Calculated properties

Within HSE06 hybrid DFT, the V_O–V_O center in theta-aluminum(III) oxide in #12 (+1 charge state, spin-1/2, at O sites with 3 and 3 Al neighbors at average distances of 1.83 and 1.79 Å respectively, near-C1 symmetry) (remark: this charge is never the stable one) is found to have a net spin on all the Al atoms of 0.72 electrons and a net spin on all the O atoms of 0.28 electrons.